Calculated properties

A surface Zn atom (bonded to 3 F and O, and to Cl of the adsorbate; 1.4 Å below the adsorbate-free surface's top heavy atom) beside intact adsorbed HfCl4 on fluorinated wurtzite ZnO(10-10) (F coverage 11.9 nm⁻²) (adsorption density 0.75 nm⁻²) was studied in r²SCAN ΔSCF on r²SCAN+rVV10 geometries (remark: its lab check passed, but had no case like this; the surface is metastable, as it has a lower form; at best metastable, as a reacted form is lower; a bond of the surface opens), where its Zn 2p3/2 binding energy shift relative to the substrate peak equals 0.48 eV, its Zn 2p3/2 BE shift from the substrate line (initial-state part only) equals -0.30 eV and its final-state contribution to the Zn 2p3/2 core-level shift relative to the substrate peak equals 0.78 eV.